First-principles data

With RPBE//rev-vdW-DF2, we obtain for atomic H adsorbed on Mo(321) precovered with 5.4 C per nm² (1.11 nm² cell) (remark: the same calculation in rev-vdW-DF2 missed its lab check on clean surfaces; the surface itself rearranges; the layer rearranges into a lower form than its reference; the layer has a lower arrangement that the search missed) a formation energy with H2(g) as the reference state of -0.90 eV and a change in adsorbate binding energy from the clean surface (positive = weakened, negative = strengthened) of -0.21 eV. With optB88-vdW//rev-vdW-DF2, we obtain for RuOCp adsorbed on Ru(0001) (remark: the same calculation in rev-vdW-DF2 missed its lab check) an energy of formation from Ru(s), CH4(g), H2O(g) and H2(g) of 4.87 eV. Calculations on interstitial O in amorphous InGaZnO4 (at a site where it rests at charge 0 as a peroxide ion, with O bonded to Ga at 1.96 Å, Zn at 2.07 Å, In at 2.38 Å, and O bonded to Ga at 2.05 Å, Ga at 2.12 Å, In at 2.38 Å, Fermi level at the conduction band minimum, against ½O2) with DFT-HSE06 (remark: a learned potential made the glass; not checked against measurements, and a related check on crystals missed; one site in one model) yield a formation energy at charge 0 of 0.78 eV.